Simulation summary

niobium sulfide Nb2S3 (C2/m) / r²SCAN / DOS at E_F: 0.36 per eV per atom
RhPtZnIn (Pmmm) / r²SCAN / shear modulus: 68.3 GPa / tensile modulus: 182 GPa / Poisson ratio (ν): 0.33 / density: 12.9 g/cm^3 / bulk modulus under hydrostatic loading: 180 GPa / universal elastic anisotropy (A_U): 0.90
full-Heusler ScPd2Sn / r²SCAN / electronic density of states N(E_F) with SO coupling: 0.43 per eV per atom
scandium platinum silicide Sc2Pt4Si3 (Cmce) / r²SCAN / spectral reflectance R(λ) at 450 nm: 43 % / spectral reflectance R(λ) at 550 nm: 47 % / spectral reflectance R(λ) at 633 nm: 50 % / spectral reflectance R(λ) at 650 nm: 51 %
Mg4IrAg3 intermetallic (P4/mmm) / r²SCAN / ω_p: 5.98 eV / square root of the mean-square Fermi velocity: 9.31 ×10⁵ m/s / electrical resistivity times electron MFP: 13.6 ×10⁻¹⁶ Ω m² / lowest plasma frequency ω_p: 5.32 eV / largest intraband plasma frequency: 6.29 eV / resistivity × MFP along the best axis: 12.3 ×10⁻¹⁶ Ω m²
francium chloride FrCl3 (Pnma) / r²SCAN+rVV10 / E_form: -1.29 eV/atom
TiTa3Mo (Cm) / r²SCAN / DOS at E_F: 1.02 per eV per atom
Ca3OsN3 (P63/m) / r²SCAN / net magnetic moment μ: 0.00 μB per atom